First-principles data

* Ti$_3$Sn (Pm$\bar{3}$m, #221): AM05 density of electronic states g(E) within roughly 0.2 eV on either side of the Fermi level 1.489 states/eV per atom
* RuCu$_3$Al$_6$ (P3m1, #156), +2.4% [1$\bar{1}$00]/[0001] shear strain: PBEsol density of electronic states g(E) within roughly 0.2 eV on either side of the Fermi level 0.206 states/eV per atom, total energy per atom referenced to zero strain 1.982 meV per atom, σ$_{shear}$ 1.780 GPa